According to ωB97X-D3(BJ), gaseous BiI⁺ (doublet, cation of: bismuth monoiodide) has a distance between Bi and I of 2.606 Å.
At the PBE0-D3(BJ) level, gaseous BiI3 shows a R(Bi-I), central atom-ligand of 2.794 Å, an IAO atomic charge at the Bi center of 0.67 e and a QTAIM atomic charge q(Bi) at the central atom of 1.04 e.